Computed values

DFT-PBEsol run on TaNb3Ni2 (Amm2, orthorhombic), -1.6% biaxial strain in the (100) plane finished: electronic DOS in a window of about ±0.2 eV centered on the Fermi energy = 0.815 states/eV per atom, elastic strain energy = 3.772 meV per atom, ⟨σ_∥⟩ (tension positive) = -2.254 GPa
optB88-vdW run on Ag2Ga2S3Se (R3m, rhombohedral), on the lattice of In2Ga2S3Se finished: electronic DOS in a window of about ±0.2 eV centered on the Fermi energy = 0.406 states/eV per atom
DFT-r2SCAN run on CsLiSnBr4Cl2 (C2, monoclinic) (remark: without LO-TO splitting) finished: highest-frequency Γ mode without LO–TO splitting = 293 cm-1
mTASK run on NaAcPb2Se2S2 (Imm2) finished: hole eff. mass (directional harmonic avg.) = 0.189 m_e